DFT results

zinc-blende SiGe, Ge-site vacancy, spin-1/2 center in the ordered alloy, -3 charge state, symmetry close to C_2v by HSE06 (remark: a lower, rearranged state exists; the state is in doubt) => integrated spin density summed over all Ge sites 0.38 electrons, integrated spin density summed over all Si sites 0.62 electrons